hafnium zirconate [P1̄], K dopant on a Zr site (K_{Zr}), ordered alloy, under the most favorable growth conditions for the defect, Δμ_K = -2.19 eV and Δμ_Zr = -9.04 eV relative to the elemental phases
functional: r²SCAN with HSE06 band edges
remark: not checked against measurements
formation energy (charge -1, Fermi level at VBM): 7.31 eV
formation energy (charge -3, Fermi level at VBM): 10.38 eV
defect formation energy with EF halfway between the VBM and CBM: 2.32 eV

Al3Sc [Pm-3m], randomly placed Mg atoms on Al sites, 12.0 per 100 lattice sites, or 16% of the Al sites
functional: PBEsol
RMS atomic displacement from lattice sites: 0.05 Å
ε₁,max over all cells, relative to the perfect crystal at equal volume, ±2 points: 0.1 %

amorphous Ga-Zn oxide (Ga:Zn = 2:1), O atom (bonded to 3 Ga; 3.33 Å from the defect) at interstitial H (charge +1; as a hydroxyl; nearest metals Ga at 2.3 Å, Ga at 2.5 Å, Ga at 2.5 Å, Ga at 2.7 Å and Zn at 2.8 Å)
functional: r2SCAN
remark: not checked against measurements; a learned potential made the glass; includes a lasting rearrangement of the glass; without the cell's charged background, about 0.2 eV higher per unit of positive charge; with the core hole its sign may differ
O 1s XPS binding energy shift (initial-state approximation) referenced to the mean of all O sites in the defect-free film: 0.90 eV
initial-state contribution to the O 1s binding energy shift, referenced to the same atom with no defect present: 0.00 eV

monoclinic hafnium dioxide, Sc-Sc pair (Sc_{Hf}–Sc_{Hf}), charge -1, spin 1/2, about C1 symmetry, nucleus: O with 2 Sc at 2.14 to 2.17 Å and 1 Hf at 2.21 Å, with the most spin
functional: r²SCAN on HSE06 geometries
remark: this charge is never the stable one; in a test radical the isotropic part was over 25% off the all-electron value
a_iso(¹⁷O): -86.3 MHz
axial component of the ¹⁷O hyperfine tensor, (A∥ − A_iso)/2: -112 MHz

cubic lithium fluoride [Fm3̄m], decohesion between adjacent (211) planes, interlayer spacing 0.81 Å at the cut, mixed Li/F termination on both faces
functional: r2SCAN
decohesion stress at 1.05 Å opening without atomic relaxation: 19.2 GPa
decohesion stress at 1.4 Å opening without atomic relaxation: 15.3 GPa
decohesion stress at 1.9 Å opening without atomic relaxation: 10.4 GPa
decohesion stress at 2.6 Å opening without atomic relaxation: 5.14 GPa
decohesion stress at 3.6 Å opening without atomic relaxation: 1.98 GPa

reaction Fe(C₆H₆)(C₄H₆)(g) + e⁻ → Fe(C₄H₆)⁺(g) + C₆H₆(g) + 2e⁻, ligand: butadiene
functional: r²SCAN-D4//ωB97X-D3(BJ)
remark: not checked against measurements; the double hybrid and the other functionals disagree
thermodynamic threshold (T = 0 K): 8.96 eV

aluminium nitride, Li-H pair (Li_{Al}–Hᵢ), defect charge +1, total spin 1, approximate point group Cs
functional: r²SCAN on HSE06 geometries
remark: the ground state is unsure
spin population summed over all Al atoms: 0.00 electrons
spin population summed over all H atoms: 0.01 electrons
spin population summed over all Li atoms: 0.08 electrons
spin population summed over all N atoms: 1.92 electrons

the reaction CH3CH2I* → CH3CHI* + H* on Ru(0001) precovered with 1.3 hfac per nm², 1.59 nm² cell, hfac: hexafluoroacetylacetonate
functional: harmonic transition-state theory on rev-vdW-DF2
remark: this method missed its lab check on clean surfaces' barriers; only an estimate, as no saddle converged; further bonds break past the saddle
base-10 logarithm of the forward reaction rate constant in s⁻¹ at 200 °C: 7.3
base-10 logarithm of the forward reaction rate constant in s⁻¹ at 300 °C: 8.2
base-10 logarithm of the forward reaction rate constant in s⁻¹ at 400 °C: 8.8
log10 of the reverse rate constant in s⁻¹ at 300 °C, per site at unit coverages: 5.9

gas-phase ion-pair formation e⁻ + Sc(NEtMe)2(OH) → Sc(NEtMe)(OH)⁻ (rearranged) + NEtMe⁺ (rearranged) + e⁻
functional: ωB97M-V//ωB97X-D3(BJ)
remark: not checked against measurements
thermodynamic threshold (T = 0 K): 8.27 eV

amorphous InGaO_x (In/Ga = 1/5), O atom (of a hydroxyl; neighbours Ga at 1.95 Å (which has 4 O), Ga at 2.24 Å (5 O), In at 2.24 Å (6 O); H at 0.995 Å; 0.99 Å from the defect) at interstitial H (charge +1; as a hydroxyl; nearest metals Ga at 2.4 Å, Ga at 2.5 Å, Ga at 2.6 Å, In at 2.8 Å and Ga at 2.8 Å)
functional: r2SCAN
remark: not checked against measurements; a learned potential made the glass; without the cell's charged background, about 0.2 eV higher per unit of positive charge; with the core hole its sign may differ
O 1s XPS binding energy shift (initial-state approximation) referenced to the mean of all O sites in the defect-free film: 0.87 eV
initial-state contribution to the O 1s binding energy shift, referenced to the same atom with no defect present: 1.53 eV

4H-SiC [P63mc], Mg on Si's site next to Mg on Si's site, on the quasi-cubic site of Si and the quasi-cubic site of Si, net spin 2 μB at charge -2 and 1 μB at charge -3
functional: r2SCAN
remark: the spin is unsure; the pair isn't bound at some charges; such values missed their lab check
lattice relaxation energy in charge state -2, starting from the relaxed structure of charge state -3: 0.15 eV
Huang–Rhys factor for lattice relaxation after the charge-state change -3 → -2, evaluated in charge state -2: 1.9
effective phonon energy at charge -2, -2/-3 configuration coordinate: 52 meV
lattice relaxation energy in charge state -3, starting from the relaxed structure of charge state -2: 0.17 eV
Huang–Rhys factor for lattice relaxation after the charge-state change -2 → -3, evaluated in charge state -3: 2.2
effective phonon energy at charge -3, -2/-3 configuration coordinate: 58 meV

B_Ni in FM Ni(111) (site depth 4.0 Å)
functional: rev-vdW-DF2
remark: this method missed its lab check on pure metals
ΔE for host + BH₃(g) → host with B replacing one Ni + 3/2 H₂(g) + Ni(s, ferromagnetic): -0.39 eV

bare anatase TiO2(101), one impact of a neutral 25 eV Ar atom, incident along the normal, aimed at a point 0.1 Å from the highest Ti atom, on a line that passes 1.58 Å from O at the top and 0.10 Å from Ti 0.9 Å below the top, slab at 0 K
functional: r²SCAN molecular dynamics
remark: not checked against measurements; one trajectory, not a mean
KE of reflected Ar: 2.80 eV
ratio of outgoing to incoming kinetic energy for scattered argon: 11.2 %
Ar reflection angle (from the surface normal): 33 °
angular deflection of the scattered argon from its initial direction: 147 °

hexagonal niobium diboride [P6/mmm], In diffusion by exchange with a vacancy, substitutional on the Nb site, paired with V_Nb
functional: r2SCAN
remark: not checked against measurements; the ideal crystal is unstable in this method; activation energies built on it missed their lab check
barrier to migration parallel to the (001) plane: 5.62 eV
upper bound on the 3D migration barrier: 8.17 eV
highest transition-state energy among the impurity hops, referenced to the ground-state impurity–vacancy complex: 0.86 eV

β-Si₃N₄(0001) slab covered with 6.0 Cl/nm² and 6.0 NH/nm², etch step (*N)SiCl3 + HCl(g) + H2O(g) → *NH + H2O(g) + SiCl4(g) (HCl breaking the last Si-N back bond, with H2O as the proton's relay; once the site has reacted with 2 HCl), supercell cross-section 1.50 nm²
functional: r²SCAN+rVV10
remark: includes the strain of a crowded layer
ΔZPE‡ (relative to the adsorbed state): -0.06 eV
ΔE_ZPE of the transition state vs. separated reactants: 0.08 eV
ΔE_ZPE (coadsorption of both molecules, before reaction): 0.14 eV
ZPVE term in ΔEr (sep. reactants → sep. products): 0.14 eV

amorphous In-Ga-Zn-O (In:Ga:Zn = 1:3:2), O atom (bonded to 1 In, 1 Ga and 1 Zn; to 2 In and 1 Ga without the defect; 2.08 Å from the defect) at an O vacancy (charge +2; the missing O was bonded to 2 In, 1 Ga and 1 Zn; nearest metals Zn at 2.2 Å, In at 2.3 Å, In at 2.3 Å, Ga at 2.9 Å and Ga at 3.2 Å)
functional: r2SCAN
remark: not checked against measurements; a learned potential made the glass; without the cell's charged background, about 0.2 eV higher per unit of positive charge; with the core hole its sign may differ
O 1s XPS binding energy shift (initial-state approximation) referenced to the mean of all O sites in the defect-free film: 0.61 eV
initial-state contribution to the O 1s binding energy shift, referenced to the same atom with no defect present: 0.59 eV